Simulation summary

Formula  Space group  Case  Theory  Remark  Result
clean bixbyite In2O3(111) surface  -  surface In atom (bonded to 5 O, and to S of the adsorbate; 1.2 Å below the adsorbate-free surface's top heavy atom) beside intact adsorbed EtSH, at a coverage of 0.56/nm²  r2SCAN on r2SCAN+rVV10 geometries  at best metastable, as a reacted form is lower  ground-state partial charge on In from Bader analysis 1.87 e; final-state Bader charge of In, including the core-hole charge 2.26 e
vapor-phase conversion of Nb(CH3O)5 and OH into Nb(CH3O)4(HCHO) and H2O by an abstraction mechanism  -  -  ωB97M-V//ωB97X-D3(BJ)  -  Eckart κ(T) for the highest transition state at T = 100 °C 1; Eckart κ(T) for the highest transition state at T = 200 °C 1; Eckart κ(T) for the highest transition state at T = 300 °C 1; Eckart κ(T) for the highest transition state at T = 400 °C 1
MoN  Pnma, orthorhombic  phosphorus at an interstitial site, most stable configuration, P on the site of a displaced N atom, 6 Mo and 7 N neighboring P, host N left off lattice positions  r2SCAN  rough, from a coarse k-mesh  trace of the relaxation volume tensor 19.1 Å^3
initially bare rutile GeO2(110), after adsorbing 1.9 HCl per nm²  -  1.07 nm² cell  r2SCAN+rVV10  sensitive to the slab's thickness  Q_Bader (mean) of added H bound to 1 O 0.64 e; d_H-O (avg.), added H bound to 1 O 0.980 Å
an O vacancy in amorphous In-Ga-Zn oxide (In:Ga:Zn = 2:1:1)  -  171-atom sample no. 2  HISS  a learned potential made the glass; not checked against measurements; corrected for the glass's own relaxation  long-range diffusion barrier relative to the most stable site, q = +2 1.28 eV
ZrSi2  Cmcm, orthorhombic  manganese at an interstitial site  r2SCAN  -  partial charge on manganese from Bader analysis -0.67 e; magnetic moment on the Mn atom 0 μ_B; trace of the relaxation volume tensor 10.5 Å^3; shortest manganese-silicon distance 2.21 Å
Ru-for-W substitution at the (211) twin boundary in C11b WSi2  -  solute on the W site 1.6 Å away from the interface plane, boundary area of 0.85 nm² per solute atom  r2SCAN  not checked against measurements  energy change on moving the solute from a substitutional site in bulk WSi2 to the segregation site -0.74 eV
wz-ZnO with a cation-site Be concentration of 8.33%  -  (0001) film, +3% epitaxial strain, one Zn44Be4O48 SQS supercell, single-domain state  r2SCAN  the same calculation in r2SCAN+rVV10 missed its lab check  piezoelectric modulus d33,f of a laterally clamped film along the surface normal 9.91 pm/V
aqueous cleavage of the Si-Sb bond of Si(OH)3-SbH2 (a cluster model of antimony-doped silicon) by HF  -  3 extra explicit H2O, [etchant] = 1 M, associative pathway  ωB97M-V/SMD//B3LYP-D4  this method missed its lab check  free energy of the product complex with respect to the isolated reactants at 25 °C -92.4 kJ/mol
Ni at the Σ11(113)[1-10] STGB in bcc Mo  -  taking the place of molybdenum atoms, 1.01 solute atoms per square nanometre  LAK + Landauer transport  the same calculation in r2SCAN missed its lab check on pure metals' clean boundaries; may not be converged  RA_doped − RA_clean 0.052 fΩ m²; specific resistance (resistance × area) 0.962 fΩ m²; average electron reflection coefficient 53.1 %; ballistic Landauer conductance per unit area 0.5515 ×10¹⁵ S/m²
reaction SiH3N(CH3)2* → N(CH3)2* + SiH3* on Si-terminated tetragonal MoSi2(112) precovered with 4.0 N(CH3)2 per nm²  -  surface cell area 1.24 nm²  rev-vdW-DF2  this method missed its lab check on clean surfaces' barriers; the surface itself rearranges; DFT didn't follow the whole path; it binds differently on the clean surface  change in transition-state energy from the clean surface, with both energies relative to the gas 2.16 eV
Ru2Al3  I4/mmm, tetragonal  S bound to the Ru vacancy, S with 4 Ru and 5 Al neighbors, one Al leaving its site to form the antisite Al_Ru, incl. vacancy formation, μ_S from S2(g), μ_Ru from pure Ru  r2SCAN  not checked against measurements  heat of solution without zero-point correction 1.04 eV; zero-point-corrected energy of solution ΔE_sol 1.08 eV
initially bare diamond(100), with symmetric dimers (2×1), then modified (added F: 7.9 per nm²)  -  recoil ejection of F from the surface, outward normal impulse on an outermost fluorine atom bound to 1 surface carbon atom, recoil energy 5.645 eV, one trajectory in a 1.01 nm² simulation cell at 0 K  r2SCAN molecular dynamics  -  height gained by the fluorine atom after 7.58 fs 0.53 Å; height gained by the fluorine atom after 17.68 fs 1.05 Å; height gained by the fluorine atom after 32.22 fs 1.55 Å; height gained by the fluorine atom after 50.41 fs 2.02 Å
aqueous cleavage of the Si-C bond of Si(OH)2-CH2 in the ring Si(OH)2CH2(SiH2CH2) (a cluster model of SiC or SiCO) by acid hydrolysis with H3O⁺  -  with 3 extra water molecules treated explicitly, 1 mol L⁻¹ etchant, direct pathway involving no adduct  r2SCAN-D4/SMD//B3LYP-D4  this method missed its lab check; probably too high, as the hydronium must stay beside the bond  Gibbs free energy of the reactant complex relative to the separated reactants at 25 °C 28.2 kJ/mol; free-energy level of the transition state relative to the separated reactants, Si-O bond making with Si-C scission and H transfer, 25 °C 98.1 kJ/mol; free energy of the product complex with respect to the isolated reactants at 25 °C -133.5 kJ/mol
BCl3 on GaN(10-10) capped by one F per surface Ga and one H per surface N  -  coverage 1.01 per nm², reacted: split into BFCl2 (with F from the surface, unbound) and Cl (on Ga), 1 B-Cl bond opened  HSE06-D3//r2SCAN+rVV10  not checked against measurements; other products may be lower  ΔE_ads, reactive, from the gas phase (exothermic < 0) -1.48 eV
Si  -  complex of a substitutional carbon dopant and chromium at an interstitial site, total magnetic moment 5 μB for q = +1 and 4 μB for q = 0, metastable configuration at q = +1  HISS  the pair isn't bound at some charges; a lower electronic state isn't ruled out; from an extrapolated curve; such values missed their lab check  lattice relaxation energy in charge state 0, starting from the relaxed structure of charge state +1 1.10 eV; S (q = 0, from the q = +1 geometry) 56
Zn4SeS3  P-43m, cubic  substitutional fluorine impurity at the sulfur site, alloy with ordered site occupancies  HSE06  -  shortest F–Zn bond length, q = +1 2.00 Å; off-center distance of the F dopant, charge state +1 0.61 Å; shortest F–Zn bond length, q = -1 1.97 Å; off-center distance of the F dopant, charge state -1 1.18 Å
HfCp2Cl adsorbed on Si-terminated HfSi(210) (axes b < c < a)  -  -  rev-vdW-DF2  this method missed its lab check  energy of formation from Hf(s), CH4(g), HCl(g) and H2(g) 6.57 eV
amorphous Nb2O5  -  reaction Nb-O + HF → Nb-F + H-O of one molecule with one Nb-O bond, at one 2 Å bond picked as typical, with the attacked Nb bonded to 6 O, and the leaving O to 2 Nb at an angle of 163° to the bond  rev-vdW-DF2 on r2SCAN+rVV10 geometries  the same calculation in r2SCAN+rVV10 missed its lab check on reaction energies; a learned potential made the glass; other bonds change too; the search is unsure in glasses with a metal; the attacked bond doesn't fully break  energy of the product minus that of the free molecule plus the empty glass -0.67 eV
the aqueous cleavage of the Ge-Si bond of Ge(OH)2-Si on an edge of a ten-atom cage cut from silicon and capped with H, as on a (100) face, with Si elsewhere (a cluster model of SiGe) by HF2⁻  -  3 further explicit waters, etchant at 1 mol/L, associative path  LC-ωPBE-D3(BJ)/SMD//B3LYP-D4  this method missed its lab check  free energy of the product complex with respect to the isolated reactants at 25 °C 17.6 kJ/mol
the transition state of the gas-phase ligand exchange Sc(Me-amd)Cp2 + SiH3N(CH3)2 → Sc(N(CH3)2)Cp2 + SiH3N(C(CH3)(NCH3))(CH3)  -  singlet path, step 1 of 2; Me-amd: N,N'-dimethylacetamidinate  ωB97X-D3(BJ)  -  Sc-N internuclear distance for the bond broken in going from reactants to products 2.19 Å; Sc–N Mayer BO (bond cleaved in the reaction) 0.90; Si-N internuclear distance for the bond broken in going from reactants to products 1.80 Å; Si–N Mayer BO (bond cleaved in the reaction) 0.85; Sc-N internuclear distance for the bond formed in going from reactants to products 2.51 Å; Mayer bond index of the Sc-N bond that the reaction creates 0.25
clean (100) facet of MgO  -  ordered monolayer of the thiol C4H10S (R-SH → RS* + H*, R = butyl, H* on a surface anion), packing density 3.79 molecules/nm², 1 per supercell  optB88-vdW on rev-vdW-DF2 geometries  this kind of calculation missed its lab check; such changes were mostly too negative; protons moved, so the layer isn't quite the equation's product  change in work function after coating, taken as the vacuum-level step with band bending neglected -1.03 eV
amorphous Ga-Zn oxide (Ga:Zn = 5:1)  -  Ga atom (bonded to 5 O; to 4 O without the defect; 2.63 Å from the defect) at interstitial H (charge +1; as a hydroxyl; nearest metals Ga at 2.4 Å, Zn at 2.6 Å, Ga at 2.6 Å, Zn at 3.1 Å and Ga at 3.1 Å)  r2SCAN  not checked against measurements; a learned potential made the glass; includes a lasting rearrangement of the glass; without the cell's charged background, about 0.2 eV higher per unit of positive charge; with the core hole its sign may differ  Ga 1s BE shift (initial state only) vs. mean Ga BE of the defect-free film -0.14 eV; initial-state Ga 1s core-level binding energy shift relative to the same atom in the defect-free structure -0.21 eV
amorphous SiO2 surface with 4.1 OH groups per nm²  -  band of the symmetric C-H stretch of CH3 bonded to C (one mode per cell) at the reacting site after the step O-H* + O-Si(nPr)Cl2* → (O)2Si(nPr)Cl* + HCl (earlier: Si(nPr)Cl3 binds at O-H and loses Cl as HCl), cell area 1.5 nm²  r2SCAN+rVV10  such values missed their lab check in r2SCAN+rVV10; one small patch, and a learned potential made the glass; the product may have lower forms  harmonic normal-mode frequency 3015 cm-1; anharmonic frequency (Morse estimate) 2887 cm-1; harmonic wavenumber with deuterium substituted for hydrogen 2167 cm-1
reaction Ti(N(CH3)2)3(Cp)* + H* → Ti(N(CH3)2)3* + CpH* on N/Ti-terminated TiN(100)  -  -  optB88-vdW//rev-vdW-DF2  this method puts whole depositions too far uphill  ΔE_r (each adsorbed species calculated separately) -0.91 eV
p(2×2) asymmetric-dimer reconstruction of clean Ge(100)  -  Cl atom (bonded to Zr, and to Ge of the surface) of intact adsorbed ZrCl4, at a coverage of 0.78/nm²  r2SCAN ΔSCF on r2SCAN+rVV10 geometries  its lab check passed, but had no case like this  Cl 2p3/2 binding energy (referenced to the vacuum level of the adsorbate-free surface, calibrated to one measured line) 204.01 eV
a-In–Ga–Zn–O with cation ratio In:Ga:Zn = 2:1:3  -  O atom (bonded to 2 In, 1 Ga and 1 Zn; 2.66 Å from the defect) at an O vacancy holding two H (charge 0; as two H on metals; the missing O was bonded to 2 In and 2 Zn; nearest metals In at 2.2 Å, In at 2.2 Å, Zn at 2.4 Å, Zn at 3.1 Å and Zn at 3.1 Å)  HSE06 on r2SCAN geometries  such values missed their lab check; a learned potential made the glass  ¹⁷O NMR quadrupolar coupling parameter C_Q -2.71 MHz
Ni(iPr-dad)2 adsorbed on Ni/Si-terminated NiSi(111) precovered with 3.9 Cl per nm²  -  1.54 nm² cell, iPr-dad: 1,4-diisopropyl-1,4-diazabutadiene  RPBE//rev-vdW-DF2  the same calculation in rev-vdW-DF2 missed its lab check on clean surfaces; includes a transfer of charge that depends on the cell, and is probably overstated; the search may have missed a lower arrangement of the layer; it binds differently on the clean surface  weakening of adsorption relative to the clean surface (positive if weaker) -0.63 eV
monoclinic HfO2  P2_1/c, monoclinic  complex of a substitutional tungsten impurity at the hafnium site and hydrogen at an interstitial site, charge +1, spin 1, about C1 symmetry, nucleus: Hf with 7 O at 2.03 to 2.27 Å, 3.45 Å from the atom with the most spin  HSE06  -  integrated spin magnetization in the atom's Voronoi volume 0.003 electrons; integrated d spin density inside the atomic PAW sphere 0.002 electrons
H2(ads) → 2 H(ads) on Al/Ir-terminated IrAl(110), CH3 precoverage 8.8 nm⁻²  -  surface cell area 1.02 nm²  r2SCAN+rVV10//rev-vdW-DF2  the same calculation in rev-vdW-DF2 missed its lab check on clean surfaces' barriers; the barrier may be too low, as DFT didn't follow the whole path  barrier height from the adsorbed reactant to the transition state 1.27 eV; reverse barrier referenced to the products adsorbed separately 2.32 eV; saddle-point energy with respect to the gaseous reactant 1.22 eV
N-vacancy defect near the interface between Si2N2O and Si(001)  -  site in the amorphous Si2N2O film, 0.4 Å off interface 1, CN = 3 (Si)  HSE06  one site in one model; one charge is only metastable; this method missed its lab check  energy of the +1/0 charge transition level above the valence-band maximum of silicon 1.73 eV; energy from the +1/0 defect level up to the conduction band minimum of silicon -0.60 eV; thermodynamic transition level ε(+1/0) relative to the valence band maximum of amorphous Si2N2O 3.24 eV; (+1/0) charge transition level below the CBM of amorphous Si2N2O 1.76 eV; energy of the +1/-1 charge transition level above the valence-band maximum of silicon 1.36 eV; energy from the +1/-1 defect level up to the conduction band minimum of silicon -0.23 eV
SiCl2CH3* dissociation into CH3* and SiCl2* on the Si/Ti-terminated Ti5Si3(0001) surface  -  -  harmonic transition-state theory on optB88-vdW//rev-vdW-DF2  the same calculation in rev-vdW-DF2 missed its lab check on barriers; the program warned about an electronic state  lg(k_fwd/s⁻¹) at 200 °C -3.6; lg(k_fwd/s⁻¹) at 300 °C -0.5; lg(k_fwd/s⁻¹) at 400 °C 1.6; log10 k_b (s⁻¹ per site, unit coverages) at 300 °C -4.9